First-principles data

At the HSE06 hybrid DFT level, Be3Al2Si3As8 (P-4) shows an average volume per atom of 20 Å3/atom. At the r2SCAN meta-GGA level, Li7Ti12CuB32Cl (R3m) shows an average surface energy of the equilibrium crystal shape of 0.59 J/m2, a fraction of the Wulff shape covered by the predominant {hkl} family of 84 %, a flatness of the Wulff construction of 12.06, a crystal elongation from the Wulff construction of 1 and a sphericity of the Wulff shape of 0.40. According to r2SCAN meta-GGA, UInCuS3 (Cmcm, orthorhombic) (remark: the magnetic order is undecided) has a largest atom-resolved magnetic moment of 1.94 μ_B, a magnetic polarization J of 0.00 T and an energy change from FM to the most stable non-FM ordering of -4 meV per magnetic atom. According to GGA-PBEsol, Ti9Hg2C6F4 (P-31m) has a magnetic moment of 0.0 μB/atom.